Simulation summary

Crystal	Space group	Case	Method	Remark	Result
ordered InP0.625As0.375	P3m1	neutral In vacancy (site 6 of 8), calculated in a cell of 48 atoms	vdW-DF-cx	doubtful: the moment doesn't fit the electron count, so bands are partly filled on this k-mesh	theoretical HOMO-LUMO energy gap ΔE_HL 0.000 eV
HgTeSe2	C2/m	neutral Te-on-Hg antisite defect, calculated in a cell of 36 atoms	rVV10	-	theoretical HOMO-LUMO energy gap ΔE_HL 0.000 eV
Cs2TlRhCl6	Fm-3m	Te substituting for Cl, 1 in 24	DFT-PBEsol	-	theoretical HOMO-LUMO energy gap ΔE_HL 0.089 eV
In3AlP2Sb2	Amm2	neutral P-on-Sb antisite defect (next to 2 Al and 2 In), calculated in a cell of 32 atoms	AM05	-	theoretical HOMO-LUMO energy gap ΔE_HL 0.015 eV
In2Ga2PSb3	Cm	neutral P-on-Sb antisite defect (site 6 of 6), calculated in a cell of 48 atoms	HISS	-	theoretical HOMO-LUMO energy gap ΔE_HL 0.000 eV
CuAu-ordered GaAs0.5Sb0.5	-	neutral As-on-Ga antisite defect, calculated in a cell of 32 atoms	DFT-PBEsol	-	theoretical HOMO-LUMO energy gap ΔE_HL 0.000 eV
sodium orthotitanate (Na4TiO4)	P-1	neutral O vacancy (site 3 of 4), calculated in a cell of 36 atoms	GW (G₀W₀@HSE06)	-	theoretical HOMO-LUMO energy gap ΔE_HL 3.436 eV
GeSi2	P2/m	neutral Si vacancy (next to 2 Ge and 2 Si), calculated in a cell of 48 atoms	HSE12	doubtful: the moment doesn't fit the electron count, so bands are partly filled on this k-mesh	theoretical HOMO-LUMO energy gap ΔE_HL 0.000 eV; cell spin magnetic moment 0.750 Bohr magnetons; maximum site-projected spin moment 0.223 Bohr magnetons
AgAlSSe	I2_12_12_1	Hg incorporated on the Al sublattice, 1 out of 8	DD-RSH-CAM	doubtful: a hybrid seldom loses a moment, so this one has probably kept a false state from its start	theoretical HOMO-LUMO energy gap ΔE_HL 0.000 eV; cell spin magnetic moment 0.000 Bohr magnetons; maximum site-projected spin moment 0.135 Bohr magnetons
Mo2SSe2Te	P-6m2	neutral S vacancy, calculated in a cell of 36 atoms	DFT (r2SCAN)	doubtful: the moment doesn't fit the electron count, so bands are partly filled on this k-mesh	theoretical HOMO-LUMO energy gap ΔE_HL 0.000 eV
Eu2CoS2Te2O14	P-1	Se incorporated on the O sublattice (site 7 of 7), 1 out of 28	hybrid DFT (HSE06)	-	theoretical HOMO-LUMO energy gap ΔE_HL 0.220 eV; cell spin magnetic moment 26 Bohr magnetons; maximum site-projected spin moment 6.450 Bohr magnetons
SrSn2	P-3m1	-	hybrid DFT (HSE06)	-	theoretical HOMO-LUMO energy gap ΔE_HL 0.000 eV